Crystal, Case, Functional, Remark, cc component of the optical mass tensor for undoped host bands rigidly filled to the same electron density [m_e], "m*_opt ⊥ c (undoped host, rigid bands, same n) [m_e]"
R3m-phase InGaZnO4 doped on the Ga site at Hf/(Hf + Ga) = 25 at.% (3.1×10²¹ Hf atoms/cm³), "Ga and Zn on separate crystal planes, periodically arranged neutral dopants, cell fixed to the undoped r2SCAN one, spin-orbit interaction omitted", TASK on r2SCAN geometries, the same calculation in HSE06 missed its lab check, 1.07, 0.549